When the nearest metal to an H on metal at an O vacancy holding two H (charge 0) in amorphous InGaZnO4 of low density (4.75 g/cm³) is calculated with r2SCAN (remark: such values missed their lab check; a learned potential made the glass), the ⁷¹Ga nuclear quadrupole coupling constant C_Q (largest absolute value, 6 sites with Ga in that position) is 37.7 MHz and the standard deviation (1σ) of the magnitude of the ⁷¹Ga quadrupolar coupling constant C_Q over 6 sites where that atom is Ga is 9.6 MHz.